DFT results

| formula | space group | case | method | remark | result |
|---|---|---|---|---|---|
| Zr₂NbGe₆ | C222, orthorhombic | - | PET-OMat-S (machine-learned potential) | - | volume 17.7 Å³ per atom |
| cubic CsPbBr₃ | - | - | DFT (PBE) | without LO-TO splitting | highest Γ-point phonon frequency 76 cm^-1 |
| V2S5 | I4/mmm | at 1.5 GPa | DFT (PBE) | - | electronic DOS in a window of about ±0.2 eV centered on the Fermi energy 0.652 states/eV per atom |
| AlNiCu | P3m1, trigonal | - | DFT (PBE) | - | calculated E_g 0.00 eV |
| La₂TiFeS₆ | Fm3̄m, cubic | - | DFT (PBEsol) | - | cell length a 9.084 Å; density ρ 5.085 g/cm^3; ⟨d_NN⟩ 2.419 Å |
| GeSb₂Te₄ | - | isolated sheet, uniaxially strained by -1% along a shortest lattice vector | RPBE | - | ionization energy 4.61 eV |
| IrMnCoSi | F4̄3m, cubic | - | vdW-DF-cx | - | net magnetization 1.25 μB per atom |
| BaSrNiAsO₆ | P4/nmm, tetragonal | - | DFT (PBEsol) | doubtful | electronic DOS in a window of about ±0.4 eV centered on the Fermi energy 0.426 states/eV per atom |
| SrCdSn2 | Amm2 | - | PET-MAD-S 1.6 (machine-learned potential) | without LO-TO splitting | highest Γ-point phonon frequency 171 cm^-1 |
| ScBiSb2Te6 | - | sheet | DFT (PBEsol) | - | cell length a 4.214 Å; lattice parameter b 7.366 Å; ⟨d_NN⟩ 2.940 Å; thickness excluding van der Waals radii 7.313 Å; shortest Bi nearest-neighbour distance 2.956 Å; longest Bi bond length in the first coordination shell 3.287 Å |
| PdAu7 | Fm-3m | - | EAM (force field) | - | lowest zone-center optical phonon frequency (negative if imaginary) 51.72 cm^-1 |
| CdGa₂PbO₆ | P3̄m1, trigonal | lattice parameters set to CdGa₂SnO₆ values | PBE+D3(BJ) | - | ⟨d_NN⟩ 1.999 Å; ⟨d_NN⟩ (Pb site, 6-fold coordination) 2.195 Å |
| YInO₃ | R3c, rhombohedral | - | MACE-MPA-0 (machine-learned potential) | - | heat of formation -2.68 eV per atom |
| antifluorite K₂ReCl₆ | - | - | WC | - | calculated E_g 0.77 eV |
| FePdNi₆ | P4/mmm, tetragonal | - | DFT-LDA | - | net magnetization 0.83 μB per atom |
| Nb₃Se₄ | - | isolated sheet | WC | - | electronic DOS in a window of about ±0.2 eV centered on the Fermi energy 0.631 states/eV per atom |
| Ta2W2MoN5 | P3m1 | - | DFT (PBEsol) | - | volume 10.3 Å³ per atom |
| PtNi3Cu2Al4 | P3m1 | - | DFT (PBE) | - | calculated E_g 0.00 eV |
| Cd4ZnO5 | R-3m | - | SevenNet-l3i5 (machine-learned potential) | - | lowest zone-center optical phonon frequency (negative if imaginary) 52.21 cm^-1 |
| ordered MgSn₀.₅Ge₀.₅O₃ | R3, rhombohedral | - | AM05 | - | effective mass of electrons 0.26 m_0 |
| ordered Cd₀.₅Zn₀.₅Se₀.₅Te₀.₅ | P3m1, trigonal | - | PET-MAD-S 1.6 (machine-learned potential) | - | heat of formation -0.62 eV per atom |
| ordered InSb₀.₅As₀.₅ | P4̄m2, tetragonal | - | DFT (PBEsol) | - | volume 31.1 Å³ per atom |
| Er₂CoO₄ | Cmce, orthorhombic | - | PBE+U | - | volume 12.3 Å³ per atom |
| ordered Rb₀.₅Li₀.₅SrCl₃ | P4/mmm, tetragonal | at a pressure of 3 GPa | PW91 | - | volume 31.9 Å³ per atom |